{"compound": "Ba14SrPd", "space_group": "Amm2", "method": "r2SCAN", "nearest neighbours (Ba–Pd) [Å]": 3.29, "nearest neighbours (Ba–Ba) [Å]": 4.02, "nearest neighbours (Ba–Sr) [Å]": 4.17}
{"compound": "orthorhombic Sr2Cu5Zn5", "space_group": "Pmmm, orthorhombic", "method": "r2SCAN", "volume [Å³ per atom]": 16.9}
{"compound": "Tl2BeBr4", "space_group": "P21/m", "method": "r2SCAN+rVV10", "hole mass (at 20° from the normal to the bc plane) [m_e]": 0.77, "hole mass (at 8° from [10−1]) [m_e]": 1.9, "hole mass (along b) [m_e]": 3.7}
{"compound": "hexagonal K3NdSi2O7", "space_group": "P63/mcm, hexagonal", "method": "r2SCAN", "mean electron mass [electron masses]": 0.59}
{"compound": "Rb2KYBr6", "space_group": "P21/c", "method": "r2SCAN+rVV10", "band centre from the valence band top (filled shells, Br 4p) [eV]": -0.79}
{"compound": "monoclinic Cs3Ho2YS6", "space_group": "C2/m, monoclinic", "method": "r2SCAN+rVV10 shifted to the HSE06 gap", "refractive index at 589 nm (perpendicular to the ab plane)": 2.23, "refractive index at 589 nm (along a)": 2.29, "refractive index at 589 nm (along b)": 2.29}
{"compound": "orthorhombic YGe2", "space_group": "Cmcm, orthorhombic", "method": "r2SCAN", "width of hyperbolic range [eV]": 0.00, "mean interband ε2 from 800 to 2500 nm": 27}
{"compound": "monoclinic Sc3Te2Se", "space_group": "C2/m, monoclinic", "method": "r2SCAN", "volume [Å³ per atom]": 23.8}